When monoclinic Cd2Hg3SnTe6 [Cm] (at 6 GPa) is calculated with DFT (PBEsol), the density of states within about 0.4 eV of the Fermi energy is 0.331 states/eV per atom.
We ran SOGGA on rhombohedral Ba6N6ORe2 [R-3] and found that its density of states within about 0.4 eV of the Fermi energy is 0.551 states/eV per atom and its maximum atom-resolved spin moment is 0.000 μ_B.